compound & case & theory & remark & result \\
\hline
bare Cu(111) vs. hydroxylated m-ZrO$_{2}$(-111), σ(μ-OH) = 4.5 nm⁻² & initial uptake of HfCl4 after the inhibitor acetylacetone (enol) (100 Pa; a full layer wherever it stays), 10 Pa precursor partial pressure & transition-state theory on rev-vdW-DF2//r2SCAN+rVV10 (no better than guessing on published processes) & this method missed its lab check on sticking probabilities; first steps on ideal surfaces, not a film's selectivity; the limits are for a further step that takes 1 s or no time; this approach missed its lab check on selectivity; uptake on Cu(111) may be too high; uptake on ZrO2 is rough & lower limit of log10 r$_{uptake}$(Cu(111)) − log10 r$_{uptake}$(ZrO$_{2}$) at 150 °C 2.4; lower limit of log10 r$_{uptake}$(Cu(111)) − log10 r$_{uptake}$(ZrO$_{2}$) at 250 °C -0.3; lower limit of log10 r$_{uptake}$(Cu(111)) − log10 r$_{uptake}$(ZrO$_{2}$) at 350 °C -2.1; upper limit of the common logarithm of the uptake rate on Cu(111) divided by that on ZrO$_{2}$, 150 °C 11.2; upper limit of the common logarithm of the uptake rate on Cu(111) divided by that on ZrO$_{2}$, 250 °C 9.9; upper limit of the common logarithm of the uptake rate on Cu(111) divided by that on ZrO$_{2}$, 350 °C 8.9 \\
attack of H$_{2}$SO$_{4}$(aq) that breaks the Si–N bond of SiF$_{3}$-NHSiH$_{3}$ (a cluster representing silicon nitride) & with 3 extra water molecules treated explicitly, 1 mol L⁻¹ preassembled etchant, via an associative pathway & r2SCAN-D4/SMD//B3LYP-D4 & this method missed its lab check; the change with temperature is unreliable; rough, as its top isn't a saddle; ωB97M-V's Si-N barriers are far below those from measured etch rates & log10(k$_{Eyring}$/s⁻¹) per bond at 80 °C with 1 mol/L pre-associated etchant 5.3; log10(k$_{Eyring}$/s⁻¹) per bond at 160 °C with 1 mol/L pre-associated etchant 4.9 \\
amorphous ZrF$_{4}$ & top Zr atom (originally bonded to 6 F) carrying 1 CH3 (the surface has 1 F fewer), 1.39 nm² supercell & r2SCAN+rVV10 & one site of one small amorphous model & Bader charge of the Zr atom 2.69 e; total ligand charge by Bader partitioning -0.44 e; Δz(Zr), outward positive -0.01 Å; shortest Zr–surface bond length 2.11 Å; number of unbroken bonds between the Zr atom and the surface 5 \\
Ni(dmap)2 adsorbed on Ni-terminated δ-Ni2Si(100) (axes b < a < c) precovered with 5.1 I per nm² & 1.57 nm² cell, dmap: 1-dimethylamino-2-propoxide & rev-vdW-DF2 & this method missed its lab check on clean surfaces & surface binding energy of the adsorbate, E$_{b}$ (negative if bound) -1.14 eV \\
InGaZnO$_{4}$ (amorphous, quench rate = 270 K/ps) & Ga atom (bonded to 4 O; 2.67 Å from the defect) at interstitial H (charge +1; as a hydroxyl; nearest metals Ga at 2.3 Å, In at 2.5 Å, Ga at 2.5 Å, Zn at 2.6 Å and Ga at 2.7 Å) & HSE06 on r2SCAN geometries & such values missed their lab check; a learned potential made the glass & ⁷¹Ga quadrupole coupling C_Q (eQV_zz/h) 18.5 MHz \\
gaseous ZnF⁺ & singlet, cation of: zinc monofluoride & ωB97X-D3(BJ) & - & zinc–fluorine distance 1.716 Å \\
GaN in the flat-layer P6_3/mmc-type hexagonal structure (planarity imposed), with Zn on 8.33% and Si on 8.33% of cation sites & stress-free, Ga$_{40}$Zn$_{4}$Si$_{4}$N$_{48}$ SQS supercell, one configuration & r²SCAN & the same calculation in HSE06 missed its lab check & calculated E$_{g}$ (counting any defect levels) 1.88 eV \\
gallium zinc oxide (amorphous, 2 Ga per 1 Zn) & O atom (neighbours Ga at 1.81 Å (which has 4 O), Ga at 1.84 Å (4 O), Ga at 1.90 Å (5 O)), defect-free quenched configuration #1 & LAK ΔSCF on r2SCAN geometries & not checked against measurements; a learned potential made the glass & O 1s core-level shift (CLS) from the mean O binding energy in the pristine film 0.33 eV \\